DFT results

CO-covered Al/Co-terminated CoAl(110), 0.91 nm² surface supercell | r2SCAN+rVV10//rev-vdW-DF2 (remark: not checked against measurements; the slab's lower magnetic state isn't used) | mean adsorption energy per adsorbate (negative if bound) (1.1 per nm²): -2.53 eV | mean adsorption energy per adsorbate (negative if bound) (6.6 per nm²): -2.46 eV | mean adsorption energy per adsorbate (negative if bound) (8.8 per nm²): -2.34 eV | mean adsorption energy per adsorbate (negative if bound) (9.9 per nm²): -2.12 eV | mean adsorption energy per adsorbate (negative if bound) (11.0 per nm²): -1.94 eV | mean adsorption energy per adsorbate (negative if bound) (13.2 per nm²): -1.65 eV
3C-SiC (F-43m), O on C's site, in its lowest form at each charge | HSE06 hybrid DFT (remark: not checked against measurements) | relaxation volume (charge +2, Fermi level at the valence band top): -1.6 Å³ | relaxation volume (charge +2, Fermi level at the conduction band bottom): -2.4 Å³ | slope of the formation energy with tensile biaxial strain in the (001) plane (charge +2, Fermi level at the valence band top): 30 meV/% | slope of the formation energy with tensile strain under uniaxial stress along [110] (charge +2, Fermi level at the valence band top): 16 meV/%